Computed values

LaInO (P4/nmm), neutral In-on-La antisite, 24-atom cell, from the pure elements by DFT-PBEsol -> ΔEf 4.19 eV